First-principles data

| Crystal | Space group | Functional | Result |
|---|---|---|---|
| monoclinic K$_{3}$Nb$_{2}$S$_{11}$ | C2/c | r²SCAN+rVV10 | electron DOS mass m$_{de}$ 4.4 m_0; effective density of states for electrons at T = 300 K 2.3e+20 per cm³; CB1–CB2 separation 0.00 eV; hole eff. mass 24 m_0; m*$_{DOS}$,h 8.3 m_0; VB effective density of states at 300 K 6.1e+20 per cm³ |
| MgAg6Ge | P4/mmm | DFT-r2SCAN | V$_{zz}$(Mg) -0.51 ×10²¹ V/m²; η$_{Q}$(Mg) 0.00; Mg quadrupolar coupling magnitude 2.48 MHz; frequency of the uppermost Mg NQR line 0.743 MHz; V$_{zz}$(Ge) -1.86 ×10²¹ V/m²; η$_{Q}$(Ge) 0.00 |
| PuP2ClO8 | C2/m | DFT-r2SCAN | magnitude of the spin contribution to the plutonium magnetic moment in the presence of SOC 3.19 Bohr magnetons; net spin magnetic moment including spin–orbit interaction 2.85 μB per formula unit |
| Ca4BiSbS | I4mm | r²SCAN+rVV10 | in-plane (ab) electron effective mass 0.28 m_0; electron m* (∥ c) 1.1 m_0 |
| rhombohedral SrLa$_{3}$Al$_{8}$ | R3m | DFT-r2SCAN | enthalpy of formation -0.47 eV atom⁻¹ |
| Ho2Co3Si5 | C2/c | DFT-r2SCAN | average volume per atom 14.4 Å3/atom |
| hexagonal HfTiAl | P6$_{3}$/mmc | DFT-r2SCAN | calculated electronic band gap 0.00 eV |
| orthorhombic Zr$_{2}$TaAu | Pmmm | DFT-r2SCAN | L* (CIELAB colour) 81; colour parameter a* 0.00; b* (CIELAB color) 6; CIELAB chroma C* 6 |